DFT results

Calculations on a Cl atom (in ClF; bonded to F, and to O of the surface) of reacted ClF3 (split into ClFO (with O from the slab, with no bond to the surface) and 2 × F (on Si)) on dried amorphous SiO2, with strained, exposed Si and 1.4 free OH per nm² (coverage 0.69 per nm²) with r²SCAN ΔSCF on r²SCAN+rVV10 geometries (remark: not checked against measurements; one small patch, and a learned potential made the glass; the surface is metastable, as it has a lower form; other products may be lower; less sure, as electrons probably drifted into a level that the hole pulls down) yield a core-level Cl 2p3/2 binding-energy shift (relative to Cl bonded to 3 F in gaseous ClF3) of -1.74 eV and a final-state (screening) part of the Cl 2p3/2 shift (relative to Cl bonded to 3 F in gaseous ClF3) of -0.95 eV.
Calculations on a Cl atom (in Cl3Zr; bonded to Zr; accepting an H bond from O; Cl-Zr 2.42 Å; one of 2 alike) of the adsorbed product of the step O-H* + ZrCl4 → O-ZrCl3* + HCl on hydroxylated (0001) surface of α-Al₂O₃ with a bridging OH density of 15.3 nm⁻² (adsorbate coverage of 0.73 per nm²) with PBEsol ΔSCF on r²SCAN+rVV10 geometries (remark: not checked against measurements; the product may have lower forms) yield a core-level Cl 2p3/2 binding-energy shift (relative to Cl bonded to Zr in gaseous ZrCl4) of -3.19 eV.
Calculations on a Cl atom (in Cl3Hf; bonded to Hf; one of 2 alike) of the adsorbed product of the step HfCl4 → HfCl3* + Cl* on bare Ir(111) (coverage 0.98 per nm²) with PBEsol ΔSCF on r²SCAN+rVV10 geometries (remark: not checked against measurements; the product may have lower forms) yield a core-level Cl 2p3/2 binding-energy shift (relative to Cl bonded to Hf in gaseous HfCl4, after adding the adsorbate-free surface's work function) of -2.29 eV.
Calculations on a Cl atom (in ClMo; bonded to Mo) of reacted MoCl5 (split into ClMo (on Mo) and 4 × Cl (on Mo)) on clean (110) surface of molybdenum (adsorbate coverage of 0.89 per nm²) with r²SCAN ΔSCF on r²SCAN+rVV10 geometries (remark: not checked against measurements; other products may be lower; a charge-transfer final state, so the main line may lie higher) yield a core-level Cl 2p3/2 binding-energy shift (relative to Cl bonded to H in gaseous HCl, after adding the adsorbate-free surface's work function) of -4.85 eV and a final-state (screening) part of the Cl 2p3/2 shift (relative to Cl bonded to H in gaseous HCl, after adding the adsorbate-free surface's work function) of -3.73 eV.
Calculations on a Cl atom (bonded to Si; Cl-Si 2.11 Å) of intact adsorbed SiCl4 on bare monoclinic HfO2(-111) (coverage 0.76 per nm²) with r²SCAN ΔSCF on r²SCAN+rVV10 geometries (remark: not checked against measurements; at best metastable, as a reacted form is lower) yield a core-level Cl 2p3/2 binding-energy shift (relative to Cl bonded to Si in gaseous SiCl4) of -2.45 eV, an initial-state part of the Cl 2p3/2 shift (relative to Cl bonded to Si in gaseous SiCl4) of -1.15 eV and a final-state (screening) part of the Cl 2p3/2 shift (relative to Cl bonded to Si in gaseous SiCl4) of -1.30 eV.
With PBEsol ΔSCF on r²SCAN+rVV10 geometries, we obtain for a Cl atom (bonded to Si of the surface) of reacted HfCl4 (split into Cl3Hf (on Si) and Cl (on Si)) on bare Si(111), with adatoms and rest atoms (2×2) (coverage 0.65 per nm²) (remark: not checked against measurements; the real surface's full reconstruction is left out; other products may be lower) a core-level Cl 2p3/2 binding-energy shift (relative to Cl bonded to Hf in gaseous HfCl4) of -2.26 eV.
With RPBE ΔSCF on r²SCAN+rVV10 geometries, we obtain for a Cl atom (bonded to In, and to Ru of the surface; one of 2 alike) of intact adsorbed InCl3 on Ru(0001) with a quarter monolayer of atomic oxygen adsorbed at hcp hollows in a (2×2) arrangement (adsorbate coverage of 0.99 per nm²) (remark: not checked against measurements; partly dissociated, with a bond stretched by over 18%; at best metastable, as a reacted form is lower) a core-level Cl 2p3/2 binding-energy shift (relative to Cl bonded to In in gaseous InCl3, after adding the adsorbate-free surface's work function) of -3.22 eV.
Calculations on a Cl atom (bonded to Ru of the surface) of intact adsorbed SnCl4 on pristine RuAl (110) facet (adsorbate coverage of 1.00 per nm²) with PBEsol ΔSCF on r²SCAN+rVV10 geometries (remark: not checked against measurements; partly dissociated, with a bond stretched by over 18%; at best metastable, as a reacted form is lower) yield a core-level Cl 2p3/2 binding-energy shift (relative to Cl bonded to Sn in gaseous SnCl4, after adding the adsorbate-free surface's work function) of -3.81 eV.